SrPd₂InSi (space group P4/nmm, No. 129), neutral palladium antisite on the indium site, 30-site supercell, all Δμ = 0 relative to the elemental phases by HSE06 (remark: doubtful: it includes the strain energy of another functional's geometry) → formation energy E_f -0.1 eV
TaPd (space group P4/nmm, No. 129), substitutional lutetium impurity at the palladium site, sublattice concentration 1/16 by PBEsol → substitution energy 2.0 eV
AgTeO₃ (space group P2₁/m, No. 11) by r²SCAN → a 5.484 Å, lattice parameter b 7.412 Å, lattice constant c 6.940 Å
α-Mg, neutral hydrogen in an interstitial position, 36-atom simulation cell by r²SCAN → density of states within about 0.4 eV of the Fermi energy 0.345 states/eV per atom
CsCuSe (space group Cmcm) by PBEsol → Debye temperature Θ_D from the average sound velocity 122.4 K
BaSr2Zn (space group P4mm), neutral Sr vacancy (12-fold site), 32-atom cell by HSE06 → density of states within about 0.4 eV of the Fermi energy 0.938 states/eV per atom
Zr₆FeGa₂ (space group P6̄2m, No. 189) by r²SCAN → a 7.835 Å, lattice constant c 3.349 Å
Zr₃Au (space group P4/mmm, No. 123), (110) surface, t_film = 4.5 Å by PBEsol → work function φ 4.0 eV
Ce₂N₂Se (space group P3̄m1, No. 164), (101̄1) surface, t_film = 15.1 Å by HSE12s → IP 2.9 eV
IrAsTe, (010) film, about 12 Å thick, with Se for the outermost Te by evGW0@r2SCAN → computed energy gap 1.4 eV
CdHg₂Se₃ (space group Cc, No. 9), (010) surface, t_film = 19.5 Å by HISS → computed lowest direct band-gap energy E_dir 1.185 eV
hP12-WB₂, substitutional cadmium impurity at the tungsten site, sublattice concentration 1/16 by r²SCAN → density of states within about 0.4 eV of the Fermi energy 0.253 states/eV per atom
CaTiIr2Ge (space group I-4m2), (100) surface, 8.1 Å film by HSE12s → density of states within about 0.2 eV of the Fermi energy 0.534 states/eV per atom
Pb4Cd2S3Se3 (space group C2/m), (010) surface, 12.4 Å film by LDA (remark: doubtful: it includes the strain energy of another functional's geometry) → specific surface energy 0.5 J m-2
Cu₂GeS₃ (space group Imm2, No. 44), (010) surface, t_film = 5.5 Å by r²SCAN → specific surface energy 0.4 J m-2
Pt₃Cu₂ (space group P4/m, No. 83), neutral copper antisite on the platinum site (next to 4 Cu and 8 Pt), Pt-rich environment, 30 atoms per supercell by PET-MAD-S 1.6 (machine-learned potential) → formation energy E_f 0.1 eV